Calculated properties

CsGdSeS [P-6m2] was studied in r²SCAN+rVV10, where its spacing between the uppermost valence band and the next one of like spin equals 0.00 eV.
Within DFT-r2SCAN, NbWPd [P4/nmm] is found to have a shortest Nb–Pd distance of 2.69 angstrom and a W–W nearest-neighbor distance of 2.75 angstrom.
C12H16N6O10 [P-1] was studied in r²SCAN+rVV10, where its avg. Bader charge (C) equals 0.77 e, its avg. Bader charge (H) equals 0.48 e, its avg. Bader charge (O) equals -1.25 e and its avg. Bader charge (N) equals -0.73 e.
Within DFT-r2SCAN, Ni12Al4C [P4/mmm] is found to have a partial DOS of Ni 3d states at EF per eV and Ni atom of 0.70, a partial DOS of Al 3p states at EF per eV and Al atom of 0.16 and a partial DOS of C 2p states at EF per eV and C atom of 0.45.
HfZr3Cu4 [Cm] was studied in DFT-r2SCAN, where its bare Drude plasma energy equals 2.44 eV, its minimum Drude plasma frequency over polarization directions equals 2.16 eV, its lowest volume plasmon energy Ep equals 14.91 eV, its plasmonic quality factor −ε1/ε2 at 633 nm equals 0.40, its percentage of solar radiation absorbed by an opaque slab equals 40 % and its daylight transmittance of a 10 nm film equals 30 %.
orthorhombic Ba2LaCu3O7 was studied in DFT-r2SCAN (remark: metallic, and in good metals electrons carry most of the heat), where its Pugh's ratio B/G equals 2.00, its longitudinal acoustic velocity equals 5.59 km/s, its speed of sound (transverse waves) equals 3.06 km/s, its mean sound velocity vm equals 3.41 km/s, its θD equals 424 K and its κ_min equals 1.1 W/m·K.
Al2SnBr8 [C2/m] was studied in DFT-HSE06, where its calculated bandgap equals 3.87 eV.
Cu3Zn [I4/mmm] was studied in DFT-r2SCAN, where its Cu–Cu nearest-neighbor distance equals 2.56 angstrom and its shortest Cu–Zn distance equals 2.56 angstrom.
Ba4RhAu2 [C2/m] was studied in DFT-r2SCAN, where its electronic density of states N(EF) with SO coupling equals 0.72 per eV per atom.
Within r²SCAN+rVV10, CsCe2CuSeS3 [Cmcm] is found to have an average volume per atom of 27.0 Å³ per atom.
Within r²SCAN+U, CuAtO3(OH) [Pnma] is found to have an occupation n_1s per H atom of 0.3 and a normalized first moment of the occupied H 1s projected density of states about the VBM of -6.36 eV.
BaSrAl [I4mm] was studied in DFT-r2SCAN, where its average volume per atom equals 42.3 Å³ per atom.